DFT results

Ba-Sr-Bi compound BaSr2Bi2 (space group P-3m1, trigonal) by r2SCAN shifted to the HSE06 gap + spin-orbit coupling -> calculated absorption onset relative to the band gap 0.23 eV, E_onset (direct absorption, α = 10/μm) 1.61 eV, α_direct at λ = 589 nm 25 per μm, theoretical maximum power conversion efficiency of a 0.5 μm thick solar cell from direct absorption 26.7 %
Y3Ag3TiS8 (space group R-3m) by r2SCAN shifted to the HSE06 gap -> calculated absorption onset relative to the band gap 0.27 eV, E_onset (direct absorption, α = 10/μm) 2.24 eV, α_direct at λ = 589 nm 3.8 per μm, theoretical maximum power conversion efficiency of a 0.5 μm thick solar cell from direct absorption 19.8 %
Co2Mn3Cr(PO4)6 (space group P1) by r2SCAN+U shifted to the HSE06 gap -> calculated absorption onset relative to the band gap 0.19 eV, E_onset (direct absorption, α = 10/μm) 2.61 eV, α_direct at λ = 589 nm 0.00 per μm, theoretical maximum power conversion efficiency of a 0.5 μm thick solar cell from direct absorption 16.0 %
strontium manganese oxide (Sr6Mn5O15) (space group R32, rhombohedral) by r2SCAN+U shifted to the HSE06 gap -> calculated absorption onset relative to the band gap 0.09 eV, E_onset (direct absorption, α = 10/μm) 3.72 eV, α_direct at λ = 589 nm 0.00 per μm, theoretical maximum power conversion efficiency of a 0.5 μm thick solar cell from direct absorption 5.7 %
HgPdCl6 (space group P-31c) by r2SCAN+rVV10 shifted to the HSE06 gap -> calculated absorption onset relative to the band gap 0.10 eV, E_onset (direct absorption, α = 10/μm) 2.94 eV, α_direct at λ = 589 nm 0.00 per μm, theoretical maximum power conversion efficiency of a 0.5 μm thick solar cell from direct absorption 14.2 %
francisite-type BiCu3O8Se2I by r2SCAN+rVV10 shifted to the HSE06 gap -> calculated absorption onset relative to the band gap 0.24 eV, E_onset (direct absorption, α = 10/μm) 2.82 eV, α_direct at λ = 589 nm 0.00 per μm, theoretical maximum power conversion efficiency of a 0.5 μm thick solar cell from direct absorption 8.4 %
defect chalcopyrite zinc aluminum telluride by r2SCAN shifted to the HSE06 gap + spin-orbit coupling -> calculated absorption onset relative to the band gap 0.27 eV, E_onset (direct absorption, α = 10/μm) 3.19 eV, α_direct at λ = 589 nm 0.00 per μm, theoretical maximum power conversion efficiency of a 0.5 μm thick solar cell from direct absorption 11.5 %
Rb-Ag-Bi compound Rb2AgBi (space group Cmcm, orthorhombic) by r2SCAN+rVV10 shifted to the HSE06 gap -> calculated absorption onset relative to the band gap 0.48 eV, E_onset (direct absorption, α = 10/μm) 2.18 eV, α_direct at λ = 589 nm 5.7 per μm, theoretical maximum power conversion efficiency of a 0.5 μm thick solar cell from direct absorption 18.6 %
Tb2S3 (space group Pnma) by r2SCAN shifted to the HSE06 gap (remark: 4f levels left out) -> calculated absorption onset relative to the band gap 0.72 eV, E_onset (direct absorption, α = 10/μm) 2.79 eV, α_direct at λ = 589 nm 1.3 per μm, theoretical maximum power conversion efficiency of a 0.5 μm thick solar cell from direct absorption 14.2 %
NiFeO3 (space group R3) by r2SCAN+U shifted to the HSE06 gap -> calculated absorption onset relative to the band gap 0.12 eV, E_onset (direct absorption, α = 10/μm) 1.72 eV, α_direct at λ = 589 nm 41 per μm, theoretical maximum power conversion efficiency of a 0.5 μm thick solar cell from direct absorption 26.7 %
C11H18Cl3N2NbO2 (space group P-1, triclinic) by r2SCAN+rVV10 shifted to the HSE06 gap -> calculated absorption onset relative to the band gap 1.38 eV, E_onset (direct absorption, α = 10/μm) 3.83 eV, α_direct at λ = 589 nm 0.00 per μm, theoretical maximum power conversion efficiency of a 0.5 μm thick solar cell from direct absorption 2.1 %
Cu2LiPSe4 (space group I-42m, tetragonal) by r2SCAN shifted to the HSE06 gap -> calculated absorption onset relative to the band gap 0.06 eV, E_onset (direct absorption, α = 10/μm) 2.33 eV, α_direct at λ = 589 nm 4.5 per μm, theoretical maximum power conversion efficiency of a 0.5 μm thick solar cell from direct absorption 23.0 %
Ga6SnTe10 (space group C2) by r2SCAN+rVV10 shifted to the HSE06 gap -> calculated absorption onset relative to the band gap 0.29 eV, E_onset (direct absorption, α = 10/μm) 2.23 eV, α_direct at λ = 589 nm 8.5 per μm, theoretical maximum power conversion efficiency of a 0.5 μm thick solar cell from direct absorption 25.1 %
RhPbIO6 (space group P312, trigonal) by r2SCAN shifted to the HSE06 gap + spin-orbit coupling -> calculated absorption onset relative to the band gap 0.57 eV, E_onset (direct absorption, α = 10/μm) 3.16 eV, α_direct at λ = 589 nm 0.00 per μm, theoretical maximum power conversion efficiency of a 0.5 μm thick solar cell from direct absorption 6.4 %
Ag2TeS (space group P21) by r2SCAN shifted to the HSE06 gap -> calculated absorption onset relative to the band gap 0.45 eV, E_onset (direct absorption, α = 10/μm) 1.92 eV, α_direct at λ = 589 nm 18 per μm, theoretical maximum power conversion efficiency of a 0.5 μm thick solar cell from direct absorption 19.9 %
tin(II) bromide iodide (space group P3m1, trigonal) by r2SCAN+rVV10 shifted to the HSE06 gap -> calculated absorption onset relative to the band gap 0.23 eV, E_onset (direct absorption, α = 10/μm) 3.14 eV, α_direct at λ = 589 nm 0.00 per μm, theoretical maximum power conversion efficiency of a 0.5 μm thick solar cell from direct absorption 7.6 %
Ba2Ca2BiPO (space group I4mm) by r2SCAN shifted to the HSE06 gap + spin-orbit coupling -> calculated absorption onset relative to the band gap 0.01 eV, E_onset (direct absorption, α = 10/μm) 2.21 eV, α_direct at λ = 589 nm 6.9 per μm, theoretical maximum power conversion efficiency of a 0.5 μm thick solar cell from direct absorption 10.2 %
CsPdS2O8 (space group P-1, triclinic) by r2SCAN shifted to the HSE06 gap -> calculated absorption onset relative to the band gap 0.03 eV, E_onset (direct absorption, α = 10/μm) 1.28 eV
SrCuScTeSe2 (space group Cmcm) by r2SCAN+rVV10 shifted to the HSE06 gap -> calculated absorption onset relative to the band gap 0.94 eV, E_onset (direct absorption, α = 10/μm) 2.39 eV, α_direct at λ = 589 nm 1.3 per μm, theoretical maximum power conversion efficiency of a 0.5 μm thick solar cell from direct absorption 19.6 %
barium lanthanum gold telluride (BaLaAuTe3) (space group Pnma, orthorhombic) by r2SCAN+rVV10 shifted to the HSE06 gap -> calculated absorption onset relative to the band gap 0.52 eV, E_onset (direct absorption, α = 10/μm) 2.59 eV, α_direct at λ = 589 nm 3.0 per μm, theoretical maximum power conversion efficiency of a 0.5 μm thick solar cell from direct absorption 18.2 %
ordered Hg0.5Cd0.5Te (space group Pmn21, orthorhombic) by r2SCAN+rVV10 shifted to the HSE06 gap -> calculated absorption onset relative to the band gap 0.07 eV, E_onset (direct absorption, α = 10/μm) 2.18 eV, α_direct at λ = 589 nm 9.4 per μm, theoretical maximum power conversion efficiency of a 0.5 μm thick solar cell from direct absorption 22.4 %
K3In3RhO8 (space group R-3m) by r2SCAN shifted to the HSE06 gap -> calculated absorption onset relative to the band gap 0.52 eV, E_onset (direct absorption, α = 10/μm) 3.03 eV, α_direct at λ = 589 nm 2.1 per μm, theoretical maximum power conversion efficiency of a 0.5 μm thick solar cell from direct absorption 10.4 %
thallium neodymium silver sulfide (TlNdAg2S3) (space group Pnma, orthorhombic) by r2SCAN shifted to the HSE06 gap (remark: 4f levels left out) -> calculated absorption onset relative to the band gap 0.02 eV, E_onset (direct absorption, α = 10/μm) 3.11 eV, α_direct at λ = 589 nm 0.00 per μm, theoretical maximum power conversion efficiency of a 0.5 μm thick solar cell from direct absorption 14.7 %
Sc2OSe2 (space group Ibam, orthorhombic) by r2SCAN shifted to the HSE06 gap -> calculated absorption onset relative to the band gap 1.32 eV, E_onset (direct absorption, α = 10/μm) 2.71 eV, α_direct at λ = 589 nm 7.2 per μm, theoretical maximum power conversion efficiency of a 0.5 μm thick solar cell from direct absorption 4.3 %
LaTaPt2Sn2 (space group Pmn21) by r2SCAN shifted to the HSE06 gap -> calculated absorption onset relative to the band gap 0.22 eV, E_onset (direct absorption, α = 10/μm) 1.57 eV, α_direct at λ = 589 nm 51 per μm, theoretical maximum power conversion efficiency of a 0.5 μm thick solar cell from direct absorption 25.4 %
hafnium titanium sulfide (Hf2TiS6) (space group C2/m, monoclinic) by r2SCAN+rVV10 shifted to the HSE06 gap -> calculated absorption onset relative to the band gap 0.18 eV, E_onset (direct absorption, α = 10/μm) 2.09 eV, α_direct at λ = 589 nm 10 per μm, theoretical maximum power conversion efficiency of a 0.5 μm thick solar cell from direct absorption 27.0 %
silver gold sulfide (AgAu3S2) (space group R-3m, rhombohedral) by r2SCAN+rVV10 shifted to the HSE06 gap -> calculated absorption onset relative to the band gap 0.02 eV, E_onset (direct absorption, α = 10/μm) 2.72 eV, α_direct at λ = 589 nm 0.00 per μm, theoretical maximum power conversion efficiency of a 0.5 μm thick solar cell from direct absorption 14.8 %
Cu5PdCl12 (space group P-1) by r2SCAN+rVV10 shifted to the HSE06 gap -> calculated absorption onset relative to the band gap 0.02 eV, E_onset (direct absorption, α = 10/μm) 2.97 eV, α_direct at λ = 589 nm 0.00 per μm, theoretical maximum power conversion efficiency of a 0.5 μm thick solar cell from direct absorption 13.5 %
BiNiO3 (space group P21/m) by r2SCAN+U shifted to the HSE06 gap -> calculated absorption onset relative to the band gap 0.02 eV, E_onset (direct absorption, α = 10/μm) 1.60 eV, α_direct at λ = 589 nm 13 per μm, theoretical maximum power conversion efficiency of a 0.5 μm thick solar cell from direct absorption 31.5 %
Ho3CuSiSe7 (space group P63) by r2SCAN shifted to the HSE06 gap (remark: 4f levels left out) -> calculated absorption onset relative to the band gap 0.37 eV, E_onset (direct absorption, α = 10/μm) 3.33 eV, α_direct at λ = 589 nm 0.00 per μm, theoretical maximum power conversion efficiency of a 0.5 μm thick solar cell from direct absorption 5.7 %
La2SbN (space group Pnma) by r2SCAN+rVV10 shifted to the HSE06 gap -> calculated absorption onset relative to the band gap 0.01 eV, E_onset (direct absorption, α = 10/μm) 1.85 eV, α_direct at λ = 589 nm 18 per μm, theoretical maximum power conversion efficiency of a 0.5 μm thick solar cell from direct absorption 17.4 %
ordered Ba1.5Ca0.5PN3 (space group P-3m1, trigonal) by r2SCAN shifted to the HSE06 gap -> calculated absorption onset relative to the band gap 1.71 eV, E_onset (direct absorption, α = 10/μm) 4.63 eV, α_direct at λ = 589 nm 0.0055 per μm, theoretical maximum power conversion efficiency of a 0.5 μm thick solar cell from direct absorption 1.4 %